- PbZr₃ in P6₃/mmc, at the lattice parameters of Zr₃Ga: TASK density of states within about 0.2 eV of the Fermi level 0.682 states/eV per atom
- CaAuCuGe2 in I-4m2: SG4 density of states within about 0.2 eV of the Fermi level 0.308 states/eV per atom
- NbPt2 in I4/mmm: r2SCAN-L density of states within about 0.2 eV of the Fermi level 0.476 states/eV per atom, mean Fermi velocity 4.699 10⁵ m/s
- rutile IrO₂, -3% uniaxial strain parallel to [001]: HSE06 density of states within about 0.2 eV of the Fermi level 0.380 states/eV per atom
- GaTiCa in P4/nmm: vdW-DF3-opt2 density of states within about 0.2 eV of the Fermi level 0.838 states/eV per atom
- Zr₃HfC in Pm-3m: SCAN density of states within about 0.2 eV of the Fermi level 1.104 states/eV per atom
- In₂Cu₄TiSc in P4/mmm: OFR2 density of states within about 0.2 eV of the Fermi level 0.308 states/eV per atom
- Zr₂SSeTe₂ in P3m1, +1% strain along the [11-20] axis, no transverse cell relaxation: r2SCAN+D3(BJ) density of states within about 0.2 eV of the Fermi level 0.108 states/eV per atom, energy relative to the unstrained cell 0.714 meV/atom, uniaxial stress, positive in tension 0.901 GPa
- W2Mo2Al3Pt in Cmm2, on the lattice of W2Mo2Ir3Pt: HISS+SOC density of states within about 0.2 eV of the Fermi level 0.360 states/eV per atom
- ZrVS3Se in P3m1, on the lattice of ZrSnS3Se: rVV10 density of states within about 0.2 eV of the Fermi level 0.653 states/eV per atom, spin polarisation near the Fermi level 88.30 %, largest spin moment on one atom 1.307 μB
- AgTi₂H₂ in I4/mmm, at the lattice parameters of Ti₂FeH₂: r2SCAN+rVV10 density of states within about 0.2 eV of the Fermi level 0.921 states/eV per atom
- InRh₂Fe in P4/mmm, -4.5% strain along the [100] axis, no transverse cell relaxation: AM05 density of states within about 0.2 eV of the Fermi level 0.882 states/eV per atom, mean Fermi velocity 2.423 10⁵ m/s, spin polarisation near the Fermi level -67.33 %, largest spin moment on one atom 3.130 μB
- Pd₃Te₂ in R32: HISS density of states within about 0.2 eV of the Fermi level 0.270 states/eV per atom
- RuNb₂TaN₄ in Pmm2: r2SCAN+SOC density of states within about 0.2 eV of the Fermi level 0.292 states/eV per atom
- Mg2ZnIn in Cmmm: PBEsol (remark: doubtful) density of states within about 0.2 eV of the Fermi level 0.327 states/eV per atom
- AlTe in Fm-3m, +1.5% strain along the [001] axis, no transverse cell relaxation: HSE06 density of states within about 0.2 eV of the Fermi level 0.419 states/eV per atom, mean Fermi velocity 10.02 10⁵ m/s, energy relative to the unstrained cell 1.888 meV/atom, uniaxial stress, positive in tension 1.217 GPa
- MgSrBa₂ in P4/mmm, at the lattice parameters of Ba₂SrZn: WC density of states within about 0.2 eV of the Fermi level 1.265 states/eV per atom
- AuAgK₂Te₂ in P-6m2: LAK density of states within about 0.2 eV of the Fermi level 0.032 states/eV per atom
- Zr₄CN₃ in P-3m1: r2SCAN+SOC density of states within about 0.2 eV of the Fermi level 0.259 states/eV per atom
- Sn₃S₄Te₂ in P3m1: HSE06 density of states within about 0.2 eV of the Fermi level 0.175 states/eV per atom
- quaternary Heusler MnCoNiSn in F-43m, -0.5% biaxial strain in the (001) plane: LDA density of states within about 0.2 eV of the Fermi level 0.934 states/eV per atom, mean Fermi velocity 3.076 10⁵ m/s, spin polarisation near the Fermi level -42.79 %, largest spin moment on one atom 3.287 μB
- PtZn2Ga in P4/mmm: HSE06 density of states within about 0.2 eV of the Fermi level 0.185 states/eV per atom
- Ni₃RuLu₂ in R-3m, -2.4% (10-10) biaxial strain: r2SCAN density of states within about 0.2 eV of the Fermi level 0.876 states/eV per atom, energy relative to the unstrained cell 12.84 meV/atom, mean in-plane stress, positive in tension -6.091 GPa
- GaNi₂ in I4/mcm, external pressure of 8 GPa: r2SCAN+SOC density of states within about 0.2 eV of the Fermi level 0.663 states/eV per atom
- IrPt₂Si₃ in P4/mmm: LAK density of states within about 0.2 eV of the Fermi level 0.395 states/eV per atom
- Ti₂Nb in Fd-3m, at the lattice parameters of NbV₂: mBEEF density of states within about 0.2 eV of the Fermi level 1.719 states/eV per atom
- Ru₅Mo in P-62m: HSE06 density of states within about 0.2 eV of the Fermi level 0.617 states/eV per atom
- MgGa2Al2 in I4/mmm: HSE06 density of states within about 0.2 eV of the Fermi level 0.268 states/eV per atom
- CuCaSiGe₂ in I4mm: HSE06 density of states within about 0.2 eV of the Fermi level 0.185 states/eV per atom
- Sc₂GeTe in P6₃/mmc: vdW-DF-cx density of states within about 0.2 eV of the Fermi level 0.219 states/eV per atom
- Au₅Mn in P-62m: PBEsol+SOC density of states within about 0.2 eV of the Fermi level 0.423 states/eV per atom, largest spin moment on one atom 4.006 μB, largest orbital moment on one atom, in size 0.061 μB
- Ru₃CaB₂ in P6/mmm, at the lattice parameters of CaCo₃B₂: WC density of states within about 0.2 eV of the Fermi level 0.745 states/eV per atom